Compound & Symmetry & System & experimental value & Method & Result \\
\hline
rhombohedral InGa$_{2}$AlAs$_{4}$ & #160 & uniaxial strain ∥ [0001]: -3% & - & PET-MAD-S 1.6 (machine-learned potential) & average volume per atom 24 Å³ per atom \\
CsCl-type CoFe & - & - & saturation moment per atom 2.35 μB (CuZn type, 0 K, ordered state) & PBEsol & magnetic moment per atom 2.2 μB per atom \\